DFT results

[r2SCAN+rVV10] gaseous triisobutylaluminium (Al(iBu)3), Al atom (bonded to 3 C), isolated, in vacuum: shortest Al-C bond distance = 1.96 Å, longest Al–C bond length = 1.97 Å
[HSE06 on r2SCAN+rVV10 geometries] Bi-doped tetragonal (P42/nmc) Hf₀.₅Zr₀.₅O₂ with Bi on 18.8% of cation sites and compensating vacancies on 4.69% of O sites, cell and ions relaxed to zero stress, single Hf₁₃Zr₁₃Bi₆O₆₁ SQS cell (remark: the same calculation in r2SCAN+rVV10 missed its lab check; the tetragonal cell is distorted, and is tetragonal only on average): energy relative to the polar o-phase (Pca2_1) = -21.1 meV per formula unit
[r2SCAN ΔSCF on r2SCAN+rVV10 geometries] bare Mo(110), Ti atom (in C6H18N3Ti; bonded to 3 N, and to 2 Mo of the surface) of the adsorbed product of the step Ti(NMe2)4 → Ti(NMe2)3* + NMe2*, coverage 0.89 per nm² (remark: not checked against measurements; the product may have lower forms; less sure for a transition metal in a compound): core-level Ti 2p3/2 binding-energy shift (relative to Ti bonded to 4 N in gaseous Ti(NMe2)4, after adding the adsorbate-free surface's work function) = -1.53 eV, initial-state part of the Ti 2p3/2 shift (relative to Ti bonded to 4 N in gaseous Ti(NMe2)4, after adding the adsorbate-free surface's work function) = 1.43 eV, final-state (screening) part of the Ti 2p3/2 shift (relative to Ti bonded to 4 N in gaseous Ti(NMe2)4, after adding the adsorbate-free surface's work function) = -2.96 eV
[r2SCAN+rVV10] bare InP(001)(2×4) mixed-dimer surface, reaction Al(CH3)3(g) → Al(CH3)2* + CH3* (dissociative adsorption; Al(CH3)2 goes to the P atom and CH3 to the In atom) at the two atoms of one dimer (bare In and bare P), surface cell area 2.77 nm² (remark: not checked against measurements): precursor-state adsorption energy before reaction (negative = bound) = -1.17 eV, product energy referenced to the separated reactants = -1.08 eV
[B2GP-PLYP-D3(BJ)//ωB97X-D3(BJ)] the gas-phase dissociative ionization e⁻ + SiFClBr2 → SiFBr2 + Cl⁺ + 2 e⁻ (remark: not checked against measurements): Eth (thermochemical, 0 K) = 17.49 eV
[PBEsol (partly with r2SCAN force constants) + T-matrix and Boltzmann transport] rhombohedral ZnInGaO₄ (IGZO) (R3m), substitutional sodium on the gallium site, ordered structure, -2 charge state, defect concentration 1×10²⁰ cm⁻³, electron-phonon scattering neglected (remark: the same calculation in r2SCAN missed its lab check on dopants that give free carriers; the real, disordered material conducts heat much less well): ⟨τph-def⁻¹⟩ at 0.5 THz (mass difference only) = 0.0027 ns⁻¹, ⟨τph-def⁻¹⟩ at 1 THz (mass difference only) = 0.041 ns⁻¹, ⟨τph-def⁻¹⟩ at 1.5 THz (mass difference only) = 0.21 ns⁻¹, ⟨τph-def⁻¹⟩ at 2 THz (mass difference only) = 0.57 ns⁻¹, ⟨τph-def⁻¹⟩ at 3 THz (mass difference only) = 1.2 ns⁻¹, ⟨τph-def⁻¹⟩ at 4 THz (mass difference only) = 4.6 ns⁻¹
[LAK with a full core hole on r2SCAN geometries] am-In₂O₃, O atom (neighbours In at 2.07 Å (which has 5 O), In at 2.08 Å (6 O), In at 2.10 Å (5 O); 2.94 Å from the defect) at an O vacancy (charge +2; the missing O was bonded to 3 In; nearest metals In at 2.4 Å, In at 2.6 Å, In at 2.8 Å, In at 3.8 Å and In at 3.9 Å), spectrum broadened by 1 eV, photon energies calibrated using the experimental ZnO peak (remark: not checked against measurements; a learned potential made the glass): maximum cross-section σ_max of the 1st of 3 O K-edge absorption peaks = 0.78 Mb, oxygen K-edge photoabsorption cross section at peak 2 of 3 = 0.72 Mb, O K-edge NEXAFS cross section at the 3rd of 3 maxima = 0.60 Mb
[rev-vdW-DF2] CHCC adsorbed on the (010) surface of ScSi with mixed Sc/Si termination (lattice parameters c < a < b) (remark: the program warned about an electronic state): adsorbate net charge from Bader charge analysis = -1.96 e, work function change upon adsorption at one adsorbate per 1.16 nm² = 0.24 eV, maximum harmonic vibrational wavenumber of the adsorbate = 3153 cm⁻¹
[HSE06 on r2SCAN geometries] amorphous In-Ga-Zn oxide (In:Ga:Zn = 5:1:3), In atom (bonded to 5 O at 2.10 to 2.15 Å), defect-free, quenched sample 1 (remark: such values missed their lab check, which had only other elements; a learned potential made the glass): ¹¹⁵In NQCC (C_Q) = -157 MHz
[ωB97X-D3(BJ)] gaseous C2F3⁻, singlet, anion of: trifluorovinyl radical: minimum Hirshfeld charge on a single F atom = -0.21 e, highest Hirshfeld charge on any F atom = -0.14 e, minimum Hirshfeld charge on a single C atom = -0.43 e, highest Hirshfeld charge on any C atom = -0.06 e
[ωB97M-V//ωB97X-D3(BJ)] gaseous OsOF4, name: tetrafluorooxoosmium: ground-state spin multiplicity (2S + 1) = 1
[scalar-relativistic CCSD(T)] isolated neutral Mn–Fe atom pair, state: lowest found, energy reference: free atoms (remark: not checked against measurements; less sure, as one determinant describes the pair poorly): pair interaction energy at an interatomic distance of 1.3 Å = 11.01 eV, pair interaction energy at an interatomic distance of 1.4 Å = 7.190 eV, pair interaction energy at an interatomic distance of 1.5 Å = 5.142 eV, pair interaction energy at an interatomic distance of 1.6 Å = 4.064 eV
[HSE06 on r2SCAN+rVV10 geometries] antipolar orthorhombic (Pbca) Hf₀.₅Zr₀.₅O₂ doped with 6.25 cat.% Sc, charge-compensated by oxygen vacancies on 1.56% of the O sites, +1% biaxial strain relative to the polar phase's (001) plane, lowest-energy orientation for this phase, one Hf₁₅Zr₁₅Sc₂O₆₃ SQS cell (remark: not checked against measurements): ΔE vs. polar Pca21 film = -9.4 meV per formula unit
[transition-state theory on HSE06-D3(BJ)//r2SCAN+rVV10] amorphous Si3N4 with 4.3 NH2 and 4.3 NH per nm², reaction [C5H7O2]* + Ru(dmpd)2 → dmpd* + [C5H7O2]Ru(dmpd) (Ru(dmpd)2 = bis(2,4-dimethylpentadienyl)ruthenium) at a full inhibitor layer of acetylacetone (enol) (bound by Hacac + NH2* → C5H7O2* + NH3; 3.4 per nm²), less one molecule per cell,, 1.16 nm² cell, gas at 10 Pa (remark: not checked against measurements; from a constrained structure, not a true saddle; its edge-sharing tetrahedra may be unusually reactive; one patch of a glass that a learned potential made; the final products' energy is unknown; the slab has a lower form; with estimated vibrations): log10 of the net rate per site in s⁻¹ at 150 °C, ignoring competing reactions = -82.4, log10 of the net rate per site in s⁻¹ at 250 °C, ignoring competing reactions = -67.1, log10 of the net rate per site in s⁻¹ at 350 °C, ignoring competing reactions = -56.6
[harmonic transition-state theory on rev-vdW-DF2] AlCl* and CH₃CH(CH₂)CH₃* formation from Al(CH₃CH(CH₂)CH₃)Cl* on the IrAl(110) surface terminated by aluminum and iridium (remark: this method missed its lab check on barriers): log10 kf(200 °C) in s⁻¹ = 6.9, log10 kf(300 °C) in s⁻¹ = 7.8, log10 kf(400 °C) in s⁻¹ = 8.4, log₁₀(k_−1/s⁻¹), reverse step, per site with θ = 1 for each reacting adsorbate, T = 300 °C = 6.0
[r2SCAN] amorphous In-Ga-Zn oxide (In:Ga:Zn = 3:1:2), Zn atom (with a share of the trapped electrons; neighbours O at 1.95, 2.03 and 2.06 Å; nearest metal Ga at 2.42 Å; 1.85 Å from the defect) at an O vacancy (charge 0; the missing O was bonded to 1 In, 1 Ga and 2 Zn; nearest metals Ga at 1.8 Å, Zn at 1.9 Å, Zn at 2.4 Å, In at 2.5 Å and In at 3.4 Å) (remark: not checked against measurements; a learned potential made the glass; with the core hole its sign may differ): initial-state ΔBE(Zn 1s) vs. the Zn mean in the defect-free film = 0.76 eV, initial-state ΔBE(Zn 1s) vs. the same atom without the defect = 0.40 eV
[ωB97M-V//ωB97X-D3(BJ)] the gas-phase dissociative ionization e⁻ + TiCp2Cl → TiCpCl + Cp⁺ + 2 e⁻ (remark: not checked against measurements): Eth (thermochemical, 0 K) = 11.88 eV
[optB88-vdW on rev-vdW-DF2 geometries] bare (001) surface of the monoclinic polymorph of HfO₂, ordered monolayer of the amine C10H6F17N (R-NH2 → RNH2*, R = 1H,1H,2H,2H-perfluorodecyl), 2.53 molecules per square nanometre, with 2 in the computational cell (remark: this kind of calculation missed its lab check; such changes were mostly too negative; includes a rearrangement of the surface): work function shift ΔΦ on coating (vacuum-level step, excluding band bending) = -0.76 eV
[HSE06] orthorhombic Hf₀.₅Zr₀.₅O₂(100) slab supported on non-crystalline SiO₂, Si atom (bonded to 4 O at 1.57 to 1.69 Å; 2.1 Å from the defect's centre; 0.1 Å into the amorphous SiO2 from the interface) at an O vacancy (charge +2; 2.1 Å into the amorphous SiO2 from the interface) in a stack (remark: one small model of the interface; the alloy is an ordered stand-in; includes a wider rearrangement of the stack): q_IAO(Si) in the ground state = 1.66 e
[B3LYP-D4/C-PCM] the first transition state in the aqueous cleavage of the Si-Si bond of Si(SiH3)2(OH)-SiH3 (a cluster model of silicon) by HF2⁻, no further explicit waters, etchant at 1 mol/L, associative path; at this point: Si-F forms and H transfer: interatomic distance r(Si-Si) for the bond to the departing group = 2.370 Å, imag. freq. (abs. value) = 141 cm⁻¹, bond-forming Si–F distance = 2.326 Å, bond angle between the attacking and departing groups = 173 °
[DD-PBE0 on HSE06 geometries] quartz-type germanium(IV) oxide, missing germanium atom, charge -1, spin 1/2, about C1 symmetry, nucleus: Ge with 4 O at 1.73 to 1.74 Å, 4.42 Å from the atom with the most spin (remark: this charge is never the stable one): integrated spin magnetization in the atom's Voronoi volume = 0.000 electrons
[r2SCAN+rVV10] α-cristobalite SiO2(101) with 4.9 single silanols per nm², surface O atom (bonded to H and Si, and to Hf of the adsorbate; 0.1 Å above the adsorbate-free surface's top heavy atom) beside the adsorbed product of the step B-O-H* + HfCl4 → B-O-HfCl3* + HCl (earlier: BCl3 binds at O-H and loses Cl as HCl, then H2O replaces the grafted group's Cl with OH, releasing HCl (twice)), coverage 0.61 per nm² (remark: the product may have lower forms): bond distance R(O–H) = 0.97 Å, bond distance R(O–Si) = 1.66 Å, d(O–Hf_ads) = 2.35 Å
[HSE06] ZB gallium monoarsenide, iridium in an interstitial position, M_tot = 2 μ_B at q = +1, M_tot = 1 μ_B at q = 0, metastable state at q = +1 (remark: the spin is unsure): ε(+/0) − Ev = 0.39 eV, Ec − ε(+/0) = 0.96 eV
[transition-state theory on rev-vdW-DF2//r2SCAN+rVV10] clean NiAl(110) surface, reaction MoO2Cl2 → MoO2Cl* + Cl*, supercell area 0.92 nm², p_gas = 10 Pa (remark: this method missed its lab check on sticking probabilities; a higher saddle may lie on the way; a structure isn't fully relaxed): Arrhenius parameter Ea for the rate constant from the adsorbed state at 250 °C = 0.21 eV, log10 of the surface reaction rate constant relative to the adsorbed state, k in s⁻¹, T = 250 °C = 11.0, log10 of the forward turnover frequency in s⁻¹ at 250 °C, neglecting the reverse reaction = 4.2
[r2SCAN+rVV10//rev-vdW-DF2] Cl loss from TiCl₂* to give TiCl* and Cl* on the Si-terminated (210) facet of TiSi (axis convention b < c < a) (remark: this method puts whole depositions too far uphill): reaction energy relative to isolated adsorbed species, without coadsorbate interactions = 1.03 eV
[LDA] rutile TiO2, (001) film at -1% biaxial strain, space group P42/mnm (remark: not checked against measurements): strain-induced energy change ΔE from the zero-stress state = 7.4 meV per formula unit, average in-plane stress σ_avg (> 0 for tension) = -4.1 GPa
[r2SCAN+rVV10] disordered RuO2 layer on Ru(0001), with 3.8 OH per nm² (a model of ruthenium's native oxide), reaction AcOH → OAc* + H* (by O-H scission; AcOH = acetic acid), 1.57 nm² cell (remark: not checked against measurements; one patch of a glass that a learned potential made): reaction energy from the separated reactants to the adsorbed products = -1.51 eV
[LAK on r2SCAN geometries] amorphous In-Ga-Zn oxide (In:Ga:Zn = 2:1:1), O atom (bonded to 3 In; 3.32 Å from the defect) at an O vacancy holding one H (charge +1; as H on metal; the missing O was bonded to 2 In and 2 Zn; nearest metals Zn at 2.0 Å, In at 2.2 Å, In at 2.2 Å, Zn at 2.5 Å and Zn at 3.5 Å) (remark: such values missed their lab check; a learned potential made the glass): ¹⁷O quadrupole coupling constant (C_Q) = 4.13 MHz
[optB88-vdW//r2SCAN+rVV10] clean TiN(100) surface, reaction Mo(NtBu)2(NMe2)2 → Mo(NtBu)2(NMe2)* + NMe2* (Mo(NtBu)2(NMe2)2 = bis(tert-butylimido)bis(dimethylamido)molybdenum) at a full inhibitor layer of ethanol (bound by EtOH → C2H5O* + ½ H2; 6.7 per nm²), 1.78 nm² surface unit cell (remark: not checked against measurements; from a constrained structure, not a true saddle): energy of the transition state with respect to the separated reactants = 3.31 eV, activation barrier relative to the adsorbed state = 4.17 eV, ETS(inhibited) − ETS(uninhibited), each at its best site = 5.93 eV
[r2SCAN+rVV10] tetragonal P4mm BaTiO₃(001) ferroelectric capacitor with Pt(001) electrodes under short-circuit boundary conditions, 16 cation planes thick, ending in TiO2 below and BaO above, fcc Pt strained to fit the film, abrupt single-domain model, polarized toward the top interface, planes counted from the interface that the polarization points away from (remark: not checked against measurements): Bader charge averaged over the cations in cation plane 13 = 2.28 e, Bader charge averaged over the cations in cation plane 14 = 1.57 e, Bader charge averaged over the cations in cation plane 15 = 2.27 e, Bader charge averaged over the cations in cation plane 16 = 1.55 e
[r2SCAN] amorphous multicomponent oxide with In, Ga and Zn cations in a mole ratio of 2:2:1, Ga atom (bonded to 4 O; 2.50 Å from the defect) at interstitial H (charge -1; as H on metal; nearest metals Zn at 1.8 Å, In at 1.8 Å, Ga at 2.5 Å, Ga at 3.1 Å and In at 3.2 Å) (remark: such values missed their lab check; a learned potential made the glass; usually not the lowest form at this charge): ⁷¹Ga NMR quadrupolar coupling parameter C_Q = -13.3 MHz, quadrupolar asymmetry parameter ηQ = 0.63
[RPBE//rev-vdW-DF2] reaction Ti(Cp)* → Ti(cyclo[CCHCHCHCH])* + H* on Al-terminated Al3Ti(110) (remark: this method puts whole depositions too far uphill): reaction energy relative to isolated adsorbed species, without coadsorbate interactions = 0.93 eV